Ag6AsPO8 in R3, (10-10) biaxial strain, ε = -3%
functional: DFT-r2SCAN
remark: doubtful: the cells may differ in a second way, such as a distortion that only some of them made, so their differences needn't come from the stated change
hole effective mass mh* harmonically averaged over directions: 2.357 mₑ

CaSbSe3 in R-3, lattice parameters set to CaSbS3 values
functional: r2SCAN+D3(BJ)
hole effective mass mh* harmonically averaged over directions: 1.014 mₑ

orthorhombic YAlO3, (001) biaxial strain, ε = +1%
functional: DFT-PBEsol
hole effective mass mh* harmonically averaged over directions: 1.114 mₑ
total energy per atom referenced to zero strain: 2.051 meV/atom
average of the two in-plane principal stresses (tension taken as positive): 3.485 GPa

tetragonal zircon BiVO4 in I41/amd
functional: DFT-PBEsol
hole effective mass mh* harmonically averaged over directions: 0.756 mₑ

MgAg2SiS2TeSe in Cc
functional: TM
hole effective mass mh* harmonically averaged over directions: 0.699 mₑ

RbPbRhF6 in F-43m
functional: OFR2
hole effective mass mh* harmonically averaged over directions: 5.152 mₑ

AgGa2PSe2 in I-4m2
functional: r2SCAN+rVV10
hole effective mass mh* harmonically averaged over directions: 0.244 mₑ

Sr2HfPtO6 in Fm-3m
functional: vdW-DF-C09
remark: doubtful
hole effective mass mh* harmonically averaged over directions: 1.628 mₑ

Bi6O8S in R-3
functional: HLE16
remark: doubtful
hole effective mass mh* harmonically averaged over directions: 2.399 mₑ

Pb3Zn4Se7 in Cm
functional: SG4
hole effective mass mh* harmonically averaged over directions: 0.820 mₑ

Al2Se3S2 in Cm, ε = +2% along [010], all other strain components zero
functional: r2SCAN+D3(BJ)
remark: doubtful
hole effective mass mh* harmonically averaged over directions: 3.315 mₑ

CdI2-type NiO2, ε = +1.6% along [1-100], all other strain components zero
functional: DFT (LDA)
remark: doubtful: it relaxed to a cell whose proportions differ from the given one's by over 8%
hole effective mass mh* harmonically averaged over directions: 3.224 mₑ
total energy per atom referenced to zero strain: 2.642 meV/atom
uniaxial stress (tension positive): 6.038 GPa

Ba2Ag2ZnO2Te2 in I4/mmm
functional: TASK
hole effective mass mh* harmonically averaged over directions: 0.422 mₑ

Cs4Ag2AsP in Amm2
functional: vdW-DF-cx
hole effective mass mh* harmonically averaged over directions: 1.083 mₑ

RbK4CuSb2 in R-3m
functional: rSCAN
hole effective mass mh* harmonically averaged over directions: 0.924 mₑ

PbSiO3 in Amm2
functional: DFT-PBEsol
hole effective mass mh* harmonically averaged over directions: 0.325 mₑ

C8H8Br4 in P21/c
functional: rVV10
hole effective mass mh* harmonically averaged over directions: 1.429 mₑ

layered hexagonal MgMoN2, ε_[11-20] = +0.5%, uniaxial
functional: DFT-PBEsol
hole effective mass mh* harmonically averaged over directions: 0.409 mₑ
total energy per atom referenced to zero strain: 0.313 meV/atom
uniaxial stress (tension positive): 2.493 GPa

C6H6In2Br2Se4 in P-1, under 1 GPa
functional: rVV10
remark: doubtful
hole effective mass mh* harmonically averaged over directions: 1.762 mₑ

SnGe4SiN8 in Pm
functional: DFT-PBEsol
hole effective mass mh* harmonically averaged over directions: 1.375 mₑ

CsKSe in P4/nmm, lattice parameters set to CsTlSe values
functional: DFT-r2SCAN
hole effective mass mh* harmonically averaged over directions: 1.620 mₑ
median ħω of optical transitions: 5.856 eV

SnSi5 in R32
functional: DFT-r2SCAN
hole effective mass mh* harmonically averaged over directions: 0.236 mₑ
G_Hill: 57.71 GPa
Hill Young's modulus EH: 140.7 GPa
elastic stiffness coefficient c11: 170.7 GPa
elastic stiffness coefficient c12: 47.78 GPa

Ge2TeS3 in C2, ε_[010] = -1%, uniaxial
functional: revTPSS
remark: doubtful
hole effective mass mh* harmonically averaged over directions: 0.680 mₑ

MgZn4S4Te in Imm2
functional: DFT-r2SCAN
hole effective mass mh* harmonically averaged over directions: 0.539 mₑ